Q: What does MACE-MPA-0 (machine-learned potential) give for orthorhombic Al1 Ga1 N1 Sb1 (No. 26) (remark: doubtful: it relaxed to a cell whose proportions differ from the given one's by over 8%)?
A: The ΔE_f is -0.32 eV/atom.

Task: estimate the RPBE result for rhombohedral barium aluminum titanium oxide BaAl₂TiO₆ (No. 155) (remark: doubtful: it includes the strain energy of another functional's geometry).
Answer: ΔE_f -2.66 eV/atom

Task: estimate the revPBE+U result for orthorhombic K-Eu-Pd-Zn compound KEuPd₅Zn₅ (No. 35) (using the KEuPd₅Cu₅ cell parameters).
Answer: magnetic moment per atom 0.60 μ_B/atom

Task: estimate the PET-OMat-S (machine-learned potential) result for MoCo2 (Fd-3m) (-2.4% biaxial strain in the (001) plane).
Answer: average volume per atom 11.6 Å3/atom

Q: What does PET-OMAD-S (machine-learned potential) give for cubic Pt-Cu compound PtCu (No. 221) (at a pressure of 12 GPa)?
A: The average volume per atom is 12.5 Å3/atom.

Q: What does PBE give for tetragonal lead hafnium titanium oxide Pb₂HfTiO₆ (No. 99)?
A: The density is 8.807 g/cc, the average nearest-neighbour interatomic distance is 2.058 Å, the a-axis lattice constant is 5.685 Å, the lattice parameter c is 4.298 Å and the minimum Pb–neighbor distance d_min is 2.554 Å.

Q: What does PBE give for tetragonal chromium arsenide Cr₂As (No. 129) ((001) biaxial strain, ε = +2%) (remark: doubtful)?
A: The electronic DOS in a window of about ±0.4 eV centered on the Fermi energy is 0.988 states/eV per atom and the highest spin magnetic moment among all atomic sites is 1.519 μB.
Experimentally, unstrained Cr2As (Cu2Sb type, P4/nmm) has an ordered moment of 1.34 μB (for Cr, site M(II)).

Q: What does EAM (force field) give for TaW4 (C2/m)?
A: The G_VRH is 135.8 GPa, the E_VRH is 351.3 GPa, the ν (Hill average) is 0.294, the polycrystalline P-wave velocity is 4.976 km/s, the S-wave velocity of the polycrystalline material is 2.689 km/s and the Debye temperature Θ_D from the average sound velocity is 353.1 K.
As measured, Ta0.20W0.80 (alloy, A2 (bcc), Im-3m) has a Debye temperature of 354 K (calorimetric, low-temperature limit). As measured, Ta0.2W0.8 (alloy, Im-3m) has a Young's modulus of 321 GPa (polycrystal, powder metallurgy, read from smoothed curve).

Q: What does MACE-MPA-0 (machine-learned potential) give for orthorhombic Cu1 O1 S1 Sr1 (No. 63)?
A: The G_VRH is 28.03 GPa and the E_VRH is 71.67 GPa.

Q: What does PBE give for monoclinic Al1 As2 Bi2 Ga3 (No. 8)?
A: The a-axis lattice constant is 14.23 Å, the b-axis lattice constant is 4.311 Å, the lattice parameter c is 7.483 Å, the density is 5.903 g/cc, the average nearest-neighbour interatomic distance is 2.572 Å and the cell angle beta (conventional cell) is 99.90 °.

Task: estimate the PBE result for HfSiO4 (P2).
Answer: conduction-band effective mass 0.59 m₀

Q: What does MACE-MPA-0 (machine-learned potential) give for orthorhombic Ag-Cu-In compound AgCuIn₂ (No. 25)?
A: The average volume per atom is 20.3 Å3/atom.